DFT results

| crystal | system | functional | remark | log10 of the forward rate constant in s⁻¹ at 200 °C, per site at unit coverages | log10 of the forward rate constant in s⁻¹ at 300 °C, per site at unit coverages | log10 of the forward rate constant in s⁻¹ at 400 °C, per site at unit coverages | lg(k_rev/s⁻¹) at 300 °C, site-normalised, unit coverages |
|---|---|---|---|---|---|---|---|
| the reaction Mo(EtCp)2* + H* → Mo(EtCp)* + EtCpH* on Mo(110) | EtCpH: 1-ethylcyclopentadiene | harmonic transition-state theory on RPBE//rev-vdW-DF2 | the saddle is only one stage's, and another may be higher; DFT didn't follow the whole path | -3.6 | -0.6 | 1.4 | 9.2 |
| elementary step CCHCCH2O* + O* → CCHCCHO* + OH* on Ru(10-11) | - | harmonic transition-state theory on rev-vdW-DF2 | this method missed its lab check on barriers | -1.9 | 0.8 | 2.7 | 0.9 |